Simulation summary

At the r²SCAN+rVV10 level, a surface O atom (bonded to Si, and to Si of the adsorbate; level with the adsorbate-free surface's top heavy atom) beside the adsorbed product of the step O-SiMe2(OMe)* + O3 → O-SiMe(OMe)(OOOMe)* (earlier: SiMe2(OMe)2 binds at O-H and loses OMe as MeOH) on α-cristobalite SiO<sub>2</sub>(101) surface with 4.9 single silanol groups per nm² (surface coverage 0.61 nm⁻²) (remark: the product may have lower forms) shows a bond length O-Si of 1.61 Å and a bond length O-Si (to the adsorbate) of 1.60 Å.